{"compound": "methylated a-SiO₂ slab modeling SiOCH, bearing 2.8 Si-CH₃ groups and 1.4 OH groups per nm²", "system": "reaction O-H* + AlHMe2 → O-AlHMe* + CH4 (AlHMe2 = hydridodimethylaluminium), 1.45 nm² cell, gas at 10 Pa", "method": "transition-state theory on HSE06-D3(BJ)//r2SCAN+rVV10", "remark": "r2SCAN+rVV10 missed its lab check on sticking probabilities; one patch of a glass that a learned potential made; the slab may have a lower form; with estimated vibrations", "decadic logarithm of the rate coefficient in s⁻¹ for reaction out of the adsorbed state at 250 °C": 8.3}